Computed values

* Zn₂CaPCl₃ (space group Pm): GGA-PBEsol lowest optical phonon at the zone centre (negative if imaginary) 49.93 cm⁻¹, mean electronic relative permittivity 4.529, long-wavelength refractive index (mean over directions) 2.128
* AlAgBa (space group P4/nmm): GGA-PBEsol lowest optical phonon at the zone centre (negative if imaginary) 33.86 cm⁻¹, resistivity from phonons at 300 K (in the basal plane) 71.07 μΩ cm, resistivity from phonons at 300 K (along c) 307.0 μΩ cm, electron-phonon coupling constant λ 1.115, electrons' mean free path at 300 K 1.858 nm
* L12 Ir₃Ta (space group Pm-3m), at 8 GPa: GGA-PBEsol lowest optical phonon at the zone centre (negative if imaginary) 139.1 cm⁻¹
* Lu₂O₂S (space group P-3m1): GGA-PBEsol lowest optical phonon at the zone centre (negative if imaginary) 102.6 cm⁻¹, mean lattice thermal conductivity at 300 K 14.59 W/(m K), lattice thermal conductivity across the c axis at 300 K 16.51 W/(m K), lattice thermal conductivity along the c axis at 300 K 10.75 W/(m K), mean lattice thermal conductivity at 300 K with a single isotope of each element 14.64 W/(m K)
* Sr2CaAl (space group P4mm): HISS lowest optical phonon at the zone centre (negative if imaginary) 59.35 cm⁻¹
* ScAsO3 (space group R3m), on the lattice of YAsO3: GGA-PBEsol lowest optical phonon at the zone centre (negative if imaginary) 149.5 cm⁻¹, mean electronic relative permittivity 3.936, long-wavelength refractive index (mean over directions) 1.984, birefringence (extraordinary less ordinary index) -0.194
* PtAu5 (space group Cmmm), -3.6% biaxial strain in the (100) plane: r²SCAN lowest optical phonon at the zone centre (negative if imaginary) 63.02 cm⁻¹
* WNbS₂Te₂ (space group P-6m2): rVV10 lowest optical phonon at the zone centre (negative if imaginary) 25.31 cm⁻¹
* YPt2Zn (space group I4/mmm): BEEF-vdW lowest optical phonon at the zone centre (negative if imaginary) 78.92 cm⁻¹
* LiNaO (space group F-43m): GGA-PBEsol lowest optical phonon at the zone centre (negative if imaginary) 292.6 cm⁻¹
* Hg₄STe₃ (space group R3m): r²SCAN lowest optical phonon at the zone centre (negative if imaginary) 14.02 cm⁻¹
* In₂MgGeN₄ (space group Pm): SevenNet-0 (machine-learned potential) lowest optical phonon at the zone centre (negative if imaginary) 84.11 cm⁻¹
* Ga₅InB₂As₈ (space group R3m): MACE-MPA-0 (machine-learned potential) lowest optical phonon at the zone centre (negative if imaginary) 27.69 cm⁻¹
* V₂TaN (space group C2/m): HSE lowest optical phonon at the zone centre (negative if imaginary) 179.9 cm⁻¹
* Pt₃Ir₆ZrHf₂ (space group C2/m), +1.5% biaxial strain in the (001) plane: r²SCAN lowest optical phonon at the zone centre (negative if imaginary) 85.51 cm⁻¹
* Al₂InPAs₂ (space group P3m1): r²SCAN lowest optical phonon at the zone centre (negative if imaginary) 53.15 cm⁻¹, mean lattice thermal conductivity at 300 K 22.14 W/(m K), lattice thermal conductivity across the c axis at 300 K 26.02 W/(m K), lattice thermal conductivity along the c axis at 300 K 14.37 W/(m K), mean lattice thermal conductivity at 300 K with a single isotope of each element 22.16 W/(m K)
* RuHf₂ (space group P-3m1): GGA-PBEsol lowest optical phonon at the zone centre (negative if imaginary) 92.09 cm⁻¹
* Ba2HfSe4 (space group I4/mmm), +1.5% biaxial strain in the (001) plane: PBEsol+D3(BJ) lowest optical phonon at the zone centre (negative if imaginary) -35.07 cm⁻¹
* LaSrO₄ (space group Cm), +2.25% biaxial strain in the (100) plane: HSEsol lowest optical phonon at the zone centre (negative if imaginary) -207.1 cm⁻¹
* SnHf₂S₆ (space group P-3m1), at 0.5 GPa: PET-MAD-S 1.6+D3(BJ) (machine-learned potential) lowest optical phonon at the zone centre (negative if imaginary) 20.21 cm⁻¹
* PtPd₅V₂ (space group I4/mmm): HSE (remark: not the ground state) lowest optical phonon at the zone centre (negative if imaginary) 52.26 cm⁻¹
* GaAgHf (space group P-6m2), on the lattice of HfPdGa: GGA-PBEsol lowest optical phonon at the zone centre (negative if imaginary) 92.17 cm⁻¹
* V₂Zr₂CN₃ (space group Pm): GGA-PBEsol lowest optical phonon at the zone centre (negative if imaginary) 142.9 cm⁻¹
* Ti₂ZrO₆ (space group Cm), at 2.5 GPa: GGA-PBEsol lowest optical phonon at the zone centre (negative if imaginary) 111.0 cm⁻¹, mean electronic relative permittivity 5.937, long-wavelength refractive index (mean over directions) 2.437
* SrLa2S2F4 (space group I4/mmm), +0.5% biaxial strain in the (001) plane: r²SCAN lowest optical phonon at the zone centre (negative if imaginary) 72.60 cm⁻¹
* CsRbLi2Hg2Se4 (space group Cmm2): r²SCAN lowest optical phonon at the zone centre (negative if imaginary) 31.88 cm⁻¹, mean electronic relative permittivity 4.481, long-wavelength refractive index (mean over directions) 2.117
* BeBaPH (space group P3m1): GGA-PBEsol lowest optical phonon at the zone centre (negative if imaginary) 173.0 cm⁻¹, mean electronic relative permittivity 9.434, long-wavelength refractive index (mean over directions) 3.071, birefringence (extraordinary less ordinary index) -0.112
* CsLiGeF6 (space group P312), +3% biaxial strain in the (0001) plane, other dimensions held: HISS lowest optical phonon at the zone centre (negative if imaginary) 42.65 cm⁻¹
* Mg₂Si₂PSbAs₂ (space group C2), +3% biaxial strain in the (001) plane: r²SCAN lowest optical phonon at the zone centre (negative if imaginary) 82.58 cm⁻¹
* Cu₂ZrSc₃ (space group P4/mmm), +2.4% biaxial strain in the (001) plane, other dimensions held: GGA-PBEsol lowest optical phonon at the zone centre (negative if imaginary) 88.97 cm⁻¹
* BiCaNa (space group F-43m): LDA lowest optical phonon at the zone centre (negative if imaginary) 141.8 cm⁻¹
* AlIn₂Hf₃ (space group P4/mmm): GGA-PBEsol lowest optical phonon at the zone centre (negative if imaginary) 63.77 cm⁻¹, resistivity from phonons at 300 K (in the basal plane) 13.27 μΩ cm, resistivity from phonons at 300 K (along c) 48.37 μΩ cm, electron-phonon coupling constant λ 0.351, electrons' mean free path at 300 K 7.004 nm